Computed values

amorphous In-Ga-Zn oxide (In:Ga:Zn = 4:2:3), In atom (neighbours O at 2.04, 2.07, 2.11, 2.19 and 2.34 Å; nearest metal Ga at 3.31 Å; 2.31 Å from the defect) at an O vacancy (charge +2; the missing O was bonded to 3 In; nearest metals In at 2.3 Å, In at 2.4 Å, In at 2.7 Å, Ga at 3.0 Å and Zn at 3.1 Å) | r²SCAN ΔSCF (remark: not checked against measurements; a learned potential made the glass; includes a lasting rearrangement of the glass; without the cell's charged background, about 0.2 eV higher per unit of positive charge) | core-electron binding energy shift ΔCEBE of In 3d from the In mean in the defect-free film: 0.59 eV
the gas-phase ion-pair formation e⁻ + GaOBr → GaO⁺ + Br⁻ + e⁻ | B2GP-PLYP-D3(BJ)//ωB97X-D3(BJ) (remark: not checked against measurements) | thermochemical threshold E<sub>th</sub>(0 K): 9.99 eV
hexafluorobutadiene adsorbed on Si(100)-(2×1), with one H on each dimer atom, coverage 0.85 per nm², reacted: split into C4F5 (on Si) and F (on Si), 1 C-F bond opened | RPBE-D3//r²SCAN+rVV10 (remark: not checked against measurements; other products may be lower) | reactive adsorption energy from the gas (negative if exothermic): -2.10 eV
the reaction CH3CH2CH2* → CH3CH2CH* + H* on Ir(211) | r²SCAN+rVV10//rev-vdW-DF2 (remark: not checked against measurements) | reaction energy with each species adsorbed separately: -0.54 eV
a-In-Ga-Zn-O (In:Ga:Zn = 2:2:1) containing an H_i defect, independent structural model 8 with 168 atoms | r²SCAN + transition-state theory (remark: a learned potential made the glass; not checked against measurements) | H/D diffusivity ratio, D<sub>H</sub>/D<sub>D</sub>, at 100 °C: 2.7 | H/D diffusivity ratio, D<sub>H</sub>/D<sub>D</sub>, at 200 °C: 1.9 | H/D diffusivity ratio, D<sub>H</sub>/D<sub>D</sub>, at 300 °C: 1.6 | H/D diffusivity ratio, D<sub>H</sub>/D<sub>D</sub>, at 400 °C: 1.4
a-SiO<sub>2</sub> surface with OH coverage of 4.1 nm⁻², etch step (*O)2Si(OH)2 + H2O(g) → (*O)Si(OH)3 + *OH (H2O breaking the Si-O back bond; once the site has reacted with 1 H2O), Si site with initial Si-O bond lengths of 1.62, 1.63, 1.63 and 1.64 Å, cleavage of the 1.63 Å bond, 1.45 nm² surface cell | transition-state theory on r²SCAN+rVV10 (remark: this method missed its lab check on barriers; a higher saddle may lie on the way; one patch of a glass that a learned potential made; one site of one small amorphous model; the surface is metastable, as it has a lower form) | common logarithm of the rate in s⁻¹ per empty site for crossing the barrier from the gas at 1 Torr and 250 °C: -7.7 | common logarithm of the rate in s⁻¹ per empty site for crossing the barrier from the gas at 1 Torr and 600 °C: -3.8 | log₁₀[k(25 °C)/s⁻¹] for reaction from the adsorbed complex: -16.2 | log₁₀[k(250 °C)/s⁻¹] for reaction from the adsorbed complex: -3.9 | log₁₀[k(600 °C)/s⁻¹] for reaction from the adsorbed complex: 2.6
Cu (Fm-3m), adsorbed atomic Se on the (111) surface, unreconstructed, with the A step (close-packed, with a square microfacet), on the vicinal (557) surface with terraces 12.4 Å wide, one Se per 7.6 Å of step, with Se at the step, bonded to 2 Cu of the step's edge | GGA-PBEsol (remark: not checked against measurements; on a coarse k-mesh; may be a saddle) | energy above the most favorable binding site at the step: 0.91 eV
(111)-oriented TiN with O on every N site of the next growth layer and H attached to one of every three such O atoms, In atom (bonded to 3 C, and to O of the surface) of intact adsorbed InMe3, areal coverage of 1.08 per square nanometer | r²SCAN ΔSCF on r²SCAN+rVV10 geometries (remark: not checked against measurements; an idealized termination; the hole is probably overscreened in this small cell) | core-level In 3d5/2 binding-energy shift (relative to In bonded to 3 C in gaseous InMe3, after adding the adsorbate-free surface's work function): -2.61 eV | final-state (screening) part of the In 3d5/2 shift (relative to In bonded to 3 C in gaseous InMe3, after adding the adsorbate-free surface's work function): -1.61 eV
gas-phase dissociative ionization e⁻ + AlCl2(NHtBu) → AlCl2⁺ + NHtBu + 2 e⁻ | r²SCAN-D4//ωB97X-D3(BJ) (remark: not checked against measurements) | thermochemical threshold E<sub>th</sub>(0 K): 11.97 eV
low-density non-crystalline InGaZnO<sub>4</sub> (mass density 4.75 g/cm³), In atom (bonded to 5 O; 3.99 Å from the defect) at an O vacancy holding one H (charge +1; as H on metal; the missing O was bonded to 1 Ga and 3 Zn; nearest metals Ga at 1.7 Å, Zn at 2.0 Å, Zn at 2.3 Å, Zn at 2.6 Å and Ga at 3.8 Å) | LAK on r²SCAN geometries (remark: such values missed their lab check, which had only other elements; a learned potential made the glass) | ¹¹⁵In C_Q: 237 MHz
Ga<sub>2</sub>O<sub>3</sub> (amorphous), Ga atom (bonded to 5 O; 3.21 Å from the defect) at interstitial H (charge -1; as a hydroxyl; nearest metals Ga at 2.3 Å, Ga at 2.5 Å, Ga at 2.6 Å, Ga at 2.9 Å and Ga at 3.2 Å) | r²SCAN (remark: not checked against measurements; a learned potential made the glass; metals trap two of the electrons, and in HSE06 such forms are almost never as stable as charge +1; includes a lasting rearrangement of the glass; without the cell's charged background, about 0.2 eV higher per unit of positive charge; with the core hole its sign may differ) | Ga 1s binding energy shift in the initial-state approximation, relative to the Ga mean in the pristine film: 0.41 eV | initial-state ΔBE(Ga 1s) vs. the same atom without the defect: 0.10 eV
an adlayer of NO on Mo/N-terminated β-Mo2N(001), 1.08 nm² cell | optB88-vdW//rev-vdW-DF2 (remark: not checked against measurements; the surface itself rearranges; lies above a mixture of thinner and denser layers in rev-vdW-DF2) | integral adsorption energy per adsorbate at 13.0 nm⁻² (negative if bound): -2.42 eV